β-Si3N4 [P63/m], B on Si's site next to a vacancy of N, charge +1, spin 1/2, on the N site with 3 Si at a mean 1.73 Å, about Cs symmetry, nucleus: N with 3 Si at 1.70 to 1.76 Å, 1.7 Å from the atom with the most spin / HSE (remark: this charge is never the stable one) / isotropic ¹⁴N hyperfine coupling a: 12.6 MHz / axial ¹⁴N hyperfine coupling b (A∥ = a + 2b): 1.80 MHz / quadrupole coupling eQVzz/h of ¹⁴N: -2.27 MHz / field-gradient asymmetry η: 0.23 / net spin on the atom (in its Voronoi cell): 0.035 electrons / net s spin on the atom (in its PAW sphere): 0.004 electrons
wurtzite AlN [P63mc], vacancy of Al, charge 0, spin 3/2, about C3v symmetry, nucleus: N with 4 Al at 1.88 to 1.91 Å, 5.04 Å from the atom with the most spin, mean of 3 alike / HSE / isotropic ¹⁴N hyperfine coupling a: 0.73 MHz / axial ¹⁴N hyperfine coupling b (A∥ = a + 2b): 0.50 MHz / quadrupole coupling eQVzz/h of ¹⁴N: 0.09 MHz / net spin on the atom (in its Voronoi cell): 0.024 electrons / net s spin on the atom (in its PAW sphere): 0.001 electrons / net p spin on the atom (in its PAW sphere): 0.018 electrons
wurtzite GaN [P63mc], Al on Ga's site next to interstitial N, charge +1, spin 1, about Cs symmetry, nucleus: N with 1 N at 1.26 Å and 2 Ga at 1.96 Å, part of the defect and with the most spin / DD-PBE0 on HSE06 geometries / isotropic ¹⁴N hyperfine coupling a: 11.0 MHz / axial ¹⁴N hyperfine coupling b (A∥ = a + 2b): 12.8 MHz / quadrupole coupling eQVzz/h of ¹⁴N: 0.54 MHz / net spin on the atom (in its Voronoi cell): 0.804 electrons
Si2N2O [Cmc21], N(O)–v(O) complex, charge +2, spin 1/2, about Cs symmetry, nucleus: N with 3 Si at 1.70 to 1.73 Å, 2.78 Å from the atom with the most spin, mean of 2 alike / HSE / isotropic ¹⁴N hyperfine coupling a: 1.56 MHz / axial ¹⁴N hyperfine coupling b (A∥ = a + 2b): 1.97 MHz / quadrupole coupling eQVzz/h of ¹⁴N: -2.02 MHz / field-gradient asymmetry η: 0.01 / net spin on the atom (in its Voronoi cell): 0.031 electrons / net s spin on the atom (in its PAW sphere): 0.001 electrons
h-BN [P63/mmc], vacancy of B next to interstitial H, at the measured lattice, charge 0, spin 1, about C2v symmetry, nucleus: N with 3 B at 1.44 to 1.45 Å, 2.36 Å from the atom with the most spin, mean of 2 alike, the higher in isotropic coupling's size of 2 such / DD-PBE0 on HSE06 geometries / isotropic ¹⁴N hyperfine coupling a: 6.97 MHz / axial ¹⁴N hyperfine coupling b (A∥ = a + 2b): 1.51 MHz / net spin on the atom (in its Voronoi cell): 0.046 electrons